Simulation summary

CF2 adsorbed on bare Al(111) (coverage 0.91 per nm², reacted: split into CF (on Al) and F (on Al), 1 C-F bond opened) was studied in r²SCAN+rVV10 (remark: this method missed its lab check; other products may be lower), where its reactive adsorption energy from the gas (negative if exothermic) equals -3.63 eV.
An O atom (bonded to 3 In and 1 Zn; to 3 In without the defect; 3.74 Å from the defect) at an O vacancy holding two H (charge 0; as two H on metals; the missing O was bonded to 1 In, 1 Ga and 2 Zn; nearest metals In at 1.9 Å, Ga at 2.0 Å, Zn at 2.1 Å, Zn at 2.2 Å and Zn at 3.6 Å) in a-InGaZnO (In:Ga:Zn = 2:1:1) was studied in r2SCAN (remark: such values missed their lab check; a learned potential made the glass), where its electric quadrupole coupling constant C_Q of the O-17 nucleus equals 4.07 MHz and its η<sub>Q</sub> equals 0.53.
Within detailed balance with unit sticking on r²SCAN+rVV10//rev-vdW-DF2, CH<sub>2</sub>CO on Mo(111) (remark: the same calculation in rev-vdW-DF2 missed its lab check on binding energies) is found to have a desorption rate constant at 200 °C, log10(k/s⁻¹) of -12.9, a desorption rate constant at 300 °C, log10(k/s⁻¹) of -7.6 and a desorption rate constant at 400 °C, log10(k/s⁻¹) of -3.9.
Within r²SCAN with HSE06 band edges + a polaron self-interaction correction, interstitial Li in HfZrO4 [P-1] (an ordered alloy) (remark: a lower state may be missing; the host's gap may be too narrow) is found to have a (+/0) charge transition level above the VBM of 4.88 eV and a (+/0) charge transition level below the CBM of 0.50 eV.
an isolated system of one neutral fluorine atom and one neutral rhodium atom (lowest-energy electronic solution found, head-on encounter, energy as E<sub>CM</sub>) was studied in scalar-relativistic PBE0 (remark: not checked against measurements), where its r<sub>min</sub> at 1 eV equals 1.439 Å, its r<sub>min</sub> at 3 eV equals 1.385 Å, its r<sub>min</sub> at 10 eV equals 1.263 Å, its r<sub>min</sub> at 30 eV equals 1.092 Å, its r<sub>min</sub> at 100 eV equals 0.864 Å and its r<sub>min</sub> at 300 eV equals 0.661 Å.
Within PBEsol, the band of the O-H stretch of hydrogen-bonded OH bonded to Hf and Si (one mode per cell) at the reacting site after the step O-H* + HfBr4 → O-HfBr3* + HBr on α-cristobalite SiO2(101) with 4.9 single silanols per nm² (1.6 nm² cell) (remark: not checked against measurements; the product may have lower forms; rough, from few k-points) is found to have an IR intensity per cell summed over both in-plane directions of 880 km/mol.
the Langmuir–Hinshelwood step cyclo[C(CHCH<sub>2</sub>)CHCHCHCHCH](a) + O(a) → cyclo[C(CHCH)CHCHCHCHCH](a) + OH(a) over Ru(10-11) was studied in r²SCAN+rVV10//rev-vdW-DF2 (remark: not checked against measurements), where its surface reaction energy ΔE, each adsorbate in its own cell equals 0.34 eV.
the product complex of the gas-phase protolysis Rh(CH2CHCH2)3 + CH3CH(CH3)OH → Rh(CH3CH(CH3)O)(CH2CHCH2)2 + CH3CHCH2 (in the singlet electronic state) was studied in ωB97X-D3(BJ), where its entropy minus the summed entropies of the isolated reactants, all at 1 bar and 298 K equals -183.0 J/(mol K) and its Σq_Hirshfeld (atoms of reactant 1) equals 0.31 e.
Within PBEsol, Fe<sub>B</sub> in zinc-blende boron arsenide (charge state +1) (remark: from a small supercell, whose images affect the defect strongly) is found to have an on-site IFC of Fe (isotropic) of 20.8 eV/Å².
atomic Sc adsorbed on Al/Sc-terminated Al3Sc(111) precovered with 13.8 Al per nm² (in-plane cell area 1.16 nm²) was studied in RPBE//rev-vdW-DF2 (remark: the same calculation in rev-vdW-DF2 missed its lab check on clean surfaces), where its E<sub>form</sub> relative to bulk Sc equals 0.74 eV and its ΔΔE_ads vs. clean surface (positive = weaker binding) equals 0.33 eV.
The etch step (*Ge)(*GeH)(*Si)Si(OH) + HF(g) → (*Ge)(*GeH)(*Si)SiF + H2O(g) (HF replacing OH) on dimerized Si<sub>0.5</sub>Ge<sub>0.5</sub>(100) with OH at the Si end and H at the Ge end of each dimer, on alternating sides of the row (central Si, starting bonds to O/Si/Ge/Ge = 1.66/2.36/2.40/2.47 Å, dissociation of the 1.66 Å bond, 1.22 nm² per cell) was studied in r²SCAN+rVV10 (remark: one random arrangement of the alloy), where its barrier ZPE correction (referenced to the adsorbed initial state) equals -0.03 eV, its ZPE correction to the transition-state energy relative to the separated reactants equals 0.05 eV, its zero-point vibrational energy (ZPVE) correction to the pre-reaction adsorption energy equals 0.08 eV and its ZPE contribution to the overall reaction energy (reactants and products both separated) equals 0.03 eV.
Within BEEF-vdW on rev-vdW-DF2 geometries, an ordered monolayer of the carboxylic acid C11H5F17O2 (R-COOH → RCOO* + H*, R = 1H,1H,2H,2H-perfluorodecyl, H* on a surface anion) on bare Cu2O(111) (remark: not checked against measurements; a non-stoichiometric surface may be more stable; a small difference, which magnifies errors; at one density or more, protons moved, so the layer isn't quite the equation's product; at one density or more, includes a rearrangement of the surface; at one density or more, the reference surface relaxed to a lower form) is found to have a ΔE<sub>rxn</sub> per additional molecule for a coverage change from 1.61 to 2.15 nm⁻² (exothermic if negative) of -2.3 eV.
Within r2SCAN, polar orthorhombic (Pca21) HfO2 with Sc on 6.25% of the cation sites and F on 3.12% of the anion sites (stress-free, one quasi-random Hf30Sc2O62F2 cell, uniform polarization reversal through the tetragonal structure) (remark: the same calculation in r2SCAN+rVV10 missed its lab check; real films switch at far lower fields) is found to have an intrinsic switching field from the maximum slope of the energy path, forward of 19.0 MV/cm and a backward-switching intrinsic E<sub>c</sub>, from the steepest gradient of the energy–polarization path of 17.0 MV/cm.
Cl_i in a-In<sub>2</sub>O<sub>3</sub> (at a site where it is a chloride anion at net charge -1, Cl bound to In neighbors at 2.46 and 2.83 Å, electron chemical potential at the CBM, μ_Cl = ½μ(Cl<sub>2</sub>)) was studied in HSE06 (remark: a learned potential made the glass; not checked against measurements; one site in one model; includes a lasting rearrangement of the glass), where its energy required to form the defect in charge state -1 equals -1.04 eV.
Ru_i in Si-rich a-SiN:H with 13 at.% H (charge state -1, E<sub>F</sub> at midgap, averaged over the lowest-energy site of each cell) was studied in DD-PBE0 on r²SCAN geometries (remark: not checked against measurements; the glass is a bond-switching model), where its solution energy relative to a free Ru atom equals -3.93 eV.
Within r2SCAN, an O atom (bonded to 3 Hf at 2.03 to 2.23 Å; 2.6 Å from the defect's centre; 4.5 Å into the amorphous HfO2 from the electrode's outer plane) at an O vacancy (4.2 Å into the amorphous HfO2 from the electrode's outer plane) in a stack of amorphous HfO2 between TiN(001) electrodes with 5.2 more O per nm² (remark: one small model of the interface; the stack has a lower, rebuilt form; includes a wider rearrangement of the stack; atoms move off their sites; the defect has rebonded away from its first site) is found to have a net atomic charge of O from Bader analysis of the ground state of -1.34 e and a number of extra electrons on the core-ionised atom in bands within approximately 1 eV of the Fermi level of 0.00.
gaseous Cu(NMe2) (name: (dimethylamido)copper) was studied in PBE0-D3(BJ)//ωB97X-D3(BJ) (remark: not checked against measurements; a structure keeps a stray imaginary mode), where its adiabatic ionisation energy equals 6.65 eV.
Within scalar-relativistic r²SCAN, an isolated system of one neutral lithium atom and one neutral germanium atom (most stable electronic state found, plus sign indicates excess positive charge on the Ge side) is found to have a dipole moment at a separation of 0.07 Å of -0.84 D, a dipole moment at a separation of 0.1 Å of -0.65 D, a dipole moment at a separation of 0.125 Å of -0.49 D, a dipole moment at a separation of 0.15 Å of -0.44 D, a dipole moment at a separation of 0.2 Å of -0.56 D and a dipole moment at a separation of 0.25 Å of -0.76 D.
the reactant complex of the gas-phase abstraction Ta((CH3)3CN)(N(CH3)2)3 + H → Ta(CH3C(CH2)(CH3)N)(N(CH3)2)3 + H2 (spin multiplicity 2) was studied in ωB97X-D3(BJ), where its C-H internuclear distance for the bond broken in going from reactants to products equals 1.10 Å, its Mayer bond order (MBO) of the C–H bond cleaved during the reaction equals 0.97, its hydrogen–hydrogen distance for the bond formed by the reaction equals 4.33 Å and its bond order (Mayer) of the H-H bond created by the reaction equals 0.00.
an isolated system of one neutral aluminum atom and one neutral iodine atom (lowest-energy state found, with respect to the isolated atoms) was studied in scalar-relativistic r²SCAN (remark: not checked against measurements), where its interaction energy ΔE<sub>int</sub> at 0.25 Å equals 7374.6 eV, its interaction energy ΔE<sub>int</sub> at 0.3 Å equals 4917.9 eV, its interaction energy ΔE<sub>int</sub> at 0.35 Å equals 3414.4 eV, its interaction energy ΔE<sub>int</sub> at 0.4 Å equals 2410.9 eV, its interaction energy ΔE<sub>int</sub> at 0.45 Å equals 1746.0 eV and its interaction energy ΔE<sub>int</sub> at 0.5 Å equals 1299.2 eV.
the gas-phase dissociative ionization e⁻ + CoOI → CoO⁺ + I + 2 e⁻ was studied in ωB97M-V//ωB97X-D3(BJ) (remark: not checked against measurements), where its thermochemical onset at 0 K equals 11.33 eV.
Within RPBE//rev-vdW-DF2, an adlayer of NO on Al-terminated Al3Ta(110) (1.4 nm² cell) (remark: not checked against measurements; at best metastable in rev-vdW-DF2) is found to have an E<sub>ads</sub> per adsorbate at 2.9 nm⁻² (average, negative = bound) of -1.75 eV.
Within ωB97X-D3(BJ), gaseous CF2BrI⁺ (doublet, cation of: bromodifluoroiodomethane) is found to have a Hirshfeld spin on Br of 0.32 and a Hirshfeld spin on I of 0.67.
CH<sub>3</sub>CH<sub>2</sub>CH<sub>2</sub>CH<sub>3</sub> on the γ-TiAl(110) surface terminated by Al was studied in r²SCAN+rVV10//rev-vdW-DF2 (remark: the same calculation in rev-vdW-DF2 missed its lab check on binding energies; the slab's lower magnetic state isn't used), where its harmonic free energy of adsorption at 10 Pa and 200 °C equals 0.79 eV, its harmonic free energy of adsorption at 10 Pa and 300 °C equals 1.01 eV and its harmonic free energy of adsorption at 10 Pa and 400 °C equals 1.23 eV.
SrTiO<sub>3</sub> perovskite ((111) epilayer, biaxial strain +2%, SG Cc) was studied in r²SCAN+rVV10 (remark: not checked against measurements; functionals give different space groups), where its average Sr–ligand bond length equals 2.762 Å, its minimum bond length around Sr equals 2.627 Å, its effective coordination number (ECoN) of Sr equals 11.4, its maximum displacement d<sub>max</sub> of Sr from its ideal site equals 0.11 Å, its average Ti–ligand bond length equals 1.952 Å and its minimum bond length around Ti equals 1.879 Å.
Within r²SCAN-D4/SMD//B3LYP-D4, the aqueous cleavage of the Si-O bond of Si(OH)2-O in the ring Si(OH)2O(SiH2O)4 (a cluster model of SiO2) by H3PO4 (1 M etchant, 3 more waters treated explicitly, associative channel) (remark: this method missed its lab check; the change with temperature is unreliable) is found to have a log₁₀(k<sub>TST</sub>/s⁻¹) per bond (80 °C, [etchant] = 1 M) of 2.0 and a log₁₀(k<sub>TST</sub>/s⁻¹) per bond (160 °C, [etchant] = 1 M) of 2.0.
Within scalar-relativistic CCSD(T), an isolated system of one neutral tantalum atom and one neutral bismuth atom (lowest-energy state found, with respect to the isolated atoms) (remark: not checked against measurements; lacks spin-orbit coupling, which matters here) is found to have an interaction energy ΔE<sub>int</sub> at 2 Å of 3.048 eV, an interaction energy ΔE<sub>int</sub> at 2.2 Å of -0.857 eV and an interaction energy ΔE<sub>int</sub> at 2.4 Å of -2.221 eV.
Within scalar-relativistic MP2, an isolated system of one neutral magnesium atom and one neutral lutetium atom (for the lowest-energy unrestricted determinant found) (remark: unlike r2SCAN's) is found to have a number of unpaired electrons (n<sub>α</sub> − n<sub>β</sub>) at r = 0.9 Å of 1, a number of unpaired electrons (n<sub>α</sub> − n<sub>β</sub>) at r = 2 Å of 3 and a number of unpaired electrons (n<sub>α</sub> − n<sub>β</sub>) at r = 2.2 Å of 3.
aqueous [MoF4(OH)2]²⁻ (octahedral, triplet) was studied in B3LYP-D4/C-PCM with 12 explicit outer waters, where its average bond distance r(Mo–F) equals 2.025 Å, its d<sub>avg</sub>(Mo–OH) equals 1.957 Å, its number of solute–outer water hydrogen bonds with the solute as donor equals 2 and its number of hydrogen bonds accepted from outer-sphere water molecules equals 7.
Within rev-vdW-DF2, *MoO(OH) + *H → *MoO + *H<sub>2</sub>O over Mo/N-terminated β-phase Mo<sub>2</sub>N(001) (remark: the program warned about an electronic state; the saddle is only one stage's, and another may be higher; DFT didn't follow the whole path) is found to have a length of the breaking Mo-O bond in the transition state of 2.19 Å, an O–H distance in the transition state, forming bond of 1.18 Å, an imaginary frequency of the transition state (magnitude, rigid slab) of 1179 1/cm, a net Bader charge on the adsorbate in the activated complex of -0.53 e and a ΔE<sub>ZPE</sub>‡ for the forward reaction of 0.01 eV.
An O atom (neighbours Zn at 1.98 Å (which has 3 O), Zn at 2.09 Å (5 O), In at 2.20 Å (6 O), In at 2.23 Å (5 O); 2.45 Å from the defect) at an O vacancy (charge 0; the missing O was bonded to 3 In and 1 Zn; nearest metals In at 1.7 Å, Zn at 1.8 Å, In at 2.2 Å, In at 3.0 Å and In at 3.3 Å) in non-crystalline In-Zn oxide of metal composition In:Zn = 2:1 was studied in HSE06 ΔSCF on r²SCAN geometries (remark: not checked against measurements; a learned potential made the glass; it may ionize in a larger cell), where its O 1s core-level shift (CLS) from the mean O binding energy in the pristine film equals -0.23 eV.
The reaction [C4H9S]* + MoCl5 → Cl* + [C4H9S]MoCl4 at a full inhibitor layer of butanethiol (bound by BuSH + OH* → C4H9S* + H2O; 3.1 per nm²) on amorphous Ta2O5 with 4.7 OH per nm² (1.27 nm² cell, gas at 10 Pa) was studied in transition-state theory on HSE06-D3(BJ)//r²SCAN+rVV10 (remark: not checked against measurements; a higher saddle may lie on the way; from a constrained structure, not a true saddle; in the adsorbed product the ligand only bridges to the surface; one patch of a glass that a learned potential made; the products lie above the transition state; the slab has a lower form; with estimated vibrations), where its log10 of the rate constant of the reverse reaction in s⁻¹ at 400 °C equals 12.3.